Simulation summary

GaAl3N2P2 in P3m1 was studied in WC, where its enthalpy of formation equals -0.52 eV/atom.

Within GGA-PBEsol, Sr2CuSi in R3m, No. 160 (on the lattice of Sr2CuGa) is found to have a near-EF spin polarization of 1.00 %, a largest on-site spin moment of 0.042 Bohr magnetons and a Drude ħω_p (rms average over x, y and z) of 2.404 eV.

Ti2Pt2NiCuAl2 in P-4m2, No. 115 (at 10 GPa) was studied in LDA, where its theoretical E_gap equals 0.00 eV.

LaVO4 in P4/nbm (at 1.5 GPa) was studied in r²SCAN, where its wavenumber of the lowest-lying optical phonon at the Brillouin zone centre (negative if imaginary) equals 91.95 cm⁻¹, its ⟨ε∞⟩ equals 4.633, its directionally averaged long-wavelength refractive index equals 2.152 and its birefringence (ne − no) equals 0.094.